Calculated properties

PBEsol on HSE06 geometries predicts that interstitial H (charge +1; 1.1 Å into the amorphous Al2O3 from the interface; nearest its centre are H at 0.0 Å, O at 1.0 Å and O at 1.9 Å) in a stack of a-Al2O3 on a-InGaZn4O7 (remark: atoms' shifts narrowly missed their lab check; one small model of the interface) has a defect-induced initial-state O 1s core-level shift for one atom 3.1 Å from the defect center of 0.26 eV, a change in O 1s binding energy on introducing the defect (initial-state model, single atom, lower in value of 2 kinds of site 3.2 Å from the defect centre) of 0.32 eV, a defect-induced ΔEB(O 1s) (initial state, one atom 3.2 Å from the defect center, higher of 2 distinct values there) of 0.47 eV and a defect-induced initial-state O 1s core-level shift for one atom 3.3 Å from the defect center of 0.39 eV.
PBEsol on HSE06 geometries predicts that a Si dangling bond (backed by three Si, a centre of the Pb family) with P in place of the Si (charge 0; 0.8 Å into the Si from the interface; nearest its centre are P at 0.0 Å, Si at 2.2 Å and Si at 2.3 Å) in a stack of model structure 3 for the SiO2-on-Si(001) system (remark: atoms' shifts narrowly missed their lab check; one small model of the interface) has a defect-induced initial-state O 1s core-level shift for one atom 4.0 Å from the defect center of 0.00 eV, a defect-induced initial-state O 1s core-level shift for one atom 4.1 Å from the defect center of -0.04 eV and a defect-induced initial-state Si 2p core-level shift for one atom 4.1 Å from the defect center of 0.02 eV.
PBEsol on HSE06 geometries gives Ti on Hf's site (charge -4; spin moment 2 μB; at the interface; nearest its centre are Ti at 0.0 Å, O at 2.1 Å and O at 2.2 Å) in a stack of a-HfO2 on a-SiO2 (remark: atoms' shifts narrowly missed their lab check; one small model of the interface; includes a wider rearrangement of the stack; atoms move off their sites) a defect-induced initial-state O 1s core-level shift for one atom 2.7 Å from the defect center of -1.35 eV, a defect-induced initial-state Hf 4f core-level shift for one atom 2.9 Å from the defect center of -1.08 eV, a defect-induced initial-state Si 2p core-level shift for one atom 2.9 Å from the defect center of -1.09 eV, a defect-induced initial-state Hf 4f core-level shift for one atom 3.2 Å from the defect center of -0.77 eV, a defect-induced initial-state O 1s core-level shift for one atom 3.4 Å from the defect center of -1.17 eV and a change in Si 2p binding energy on introducing the defect (initial-state model, single atom, lower in value of 2 kinds of site 3.6 Å from the defect centre) of -0.99 eV.
PBEsol on r²SCAN geometries predicts that Mg on Hf's site (3.2 Å into the monoclinic HfO2(010) from the electrode's outer plane; nearest its centre are Mg at 0.0 Å, O at 2.0 Å and O at 2.0 Å) in a stack of TiN(001)/monoclinic HfO2(010)/TiN(001) capacitor with excess oxygen (3.7 atoms/nm²) (remark: atoms' shifts narrowly missed their lab check; one small model of the interface) has a defect-induced initial-state O 1s core-level shift for one atom 3.5 Å from the defect center of 0.02 eV, a defect-induced initial-state Ti 2p core-level shift for one atom 3.5 Å from the defect center of 0.12 eV, a defect-induced initial-state O 1s core-level shift for one atom 3.6 Å from the defect center of -0.17 eV and a defect-induced initial-state Hf 4f core-level shift for one atom 3.6 Å from the defect center of -0.03 eV.
PBEsol on HSE06 geometries gives an O vacancy (charge 0; 3.9 Å into the amorphous Al2O3 from the interface at the N face (000-1) of Al0.25Ga0.75N; nearest its centre are Al at 1.8 Å, Al at 2.0 Å and Al at 2.1 Å) in a stack of Al2O3 layer on the (0001) surface of Al0.25Ga0.75N (remark: atoms' shifts narrowly missed their lab check; one small model of the interface; the glass has partly ordered) a defect-induced initial-state O 1s core-level shift for one atom 3.3 Å from the defect center of -0.04 eV, a defect-induced initial-state O 1s core-level shift for one atom 3.4 Å from the defect center of 0.03 eV, a change in O 1s binding energy on introducing the defect (initial-state model, single atom, lower in value of 2 kinds of site 3.5 Å from the defect centre) of -0.06 eV and a defect-induced ΔEB(O 1s) (initial state, one atom 3.5 Å from the defect center, higher of 2 distinct values there) of 0.00 eV.
PBEsol on HSE06 geometries gives an O vacancy (charge +2; 5.2 Å into the amorphous Al2O3 from the interface; nearest its centre are Al at 2.2 Å, Al at 2.2 Å and O at 2.3 Å) in a stack of a-Al2O3 on a-InGa3Zn2O8 (remark: atoms' shifts narrowly missed their lab check; one small model of the interface) a defect-induced O 1s core-level binding energy shift (initial-state approximation, single atom at 2.6 Å from the defect centre, 3rd highest in value of 3 groups there) of -0.18 eV, a change in O 1s binding energy on introducing the defect (initial-state model, single-atom value, 2nd highest among 3 kinds of site 2.6 Å from the defect centre) of 0.70 eV, a defect-induced initial-state O 1s binding-energy shift for one atom 2.6 Å from the defect center (highest value among 3 site types at that distance) of 1.01 eV, a defect-induced initial-state Al 2p core-level shift for one atom 2.7 Å from the defect center of 0.70 eV, a defect-induced initial-state O 1s core-level shift for one atom 2.8 Å from the defect center of 0.82 eV and a defect-induced initial-state O 1s core-level shift for one atom 3.0 Å from the defect center of 0.66 eV.
PBEsol on HSE06 geometries predicts that Mg on Ga's site with added H (charge 0; 4.3 Å into the amorphous InGaZnO4 from the interface; nearest its centre are O at 1.1 Å, H at 1.5 Å and Mg at 1.5 Å) in a stack of model 2 of an amorphous SiO2 film on amorphous InGaZnO4 (remark: atoms' shifts narrowly missed their lab check; one small model of the interface) has a defect-induced initial-state O 1s core-level shift for one atom 3.6 Å from the defect center of 0.21 eV, a defect-induced initial-state Zn 2p core-level shift for one atom 3.8 Å from the defect center of 0.29 eV, a defect-induced initial-state Zn 2p core-level shift for one atom 4.2 Å from the defect center of -0.15 eV, a defect-induced initial-state In 3d core-level shift for one atom 4.2 Å from the defect center of 0.11 eV and a defect-induced initial-state O 1s core-level shift for one atom 4.5 Å from the defect center of -0.03 eV.
PBEsol on HSE06 geometries gives an O dangling bond (backed by one Si) (charge -1; 5.5 Å into the amorphous SiO2 from the interface; nearest its centre are O at 0.0 Å, Si at 1.5 Å and O at 2.7 Å) in a stack of SiO2/Si0.75Ge0.25(001) strained to Si (remark: atoms' shifts narrowly missed their lab check; one small model of the interface; the alloy is an ordered stand-in) a defect-induced ΔEB(O 1s) (initial state, one atom 3.1 Å from the defect center, higher of 2 distinct values there) of -0.85 eV, a defect-induced initial-state Si 2p core-level shift for one atom 3.4 Å from the defect center of -1.03 eV, a defect-induced initial-state Si 2p core-level shift for one atom 3.5 Å from the defect center of -0.83 eV, a defect-induced initial-state Si 2p core-level shift for one atom 3.6 Å from the defect center of -0.97 eV, a defect-induced initial-state Si 2p core-level shift for one atom 3.7 Å from the defect center of -0.90 eV and a defect-induced initial-state O 1s core-level shift for one atom 3.7 Å from the defect center of -0.76 eV.